KGeP in P3m1 | GW (G₀W₀@HSE06) | calculated band gap: 1.77 eV
Li2B2STe2Se in C2 | DFT-PBEsol | transverse speed of sound in a polycrystal: 2.480 km/s | elastic Debye temperature: 308.3 K
AgAu3C4N4S4 in Pm | DFT-PBEsol | formation energy: 0.40 eV/atom
Mg2Cd3S4Se in Imm2, +1.5% biaxial strain in the (001) plane, other dimensions held | DFT-PBEsol (remark: without LO-TO splitting) | highest zone-center phonon: 350 cm-1
AuSiAs in R3m | DFT-PBEsol | bulk modulus: 72 GPa
WPt2Cu in P4/mmm | DFT-r2SCAN | density of states within about 0.2 eV of the Fermi level: 0.439 states/eV per atom | mean Fermi velocity: 5.734 10⁵ m/s
Hg3AsClI2 in Pm | DFT-r2SCAN | hole mass (harmonic mean over directions): 0.137 m_e
In3SbSeS in Cmcm | HISS+SOC | calculated band gap: 0.00 eV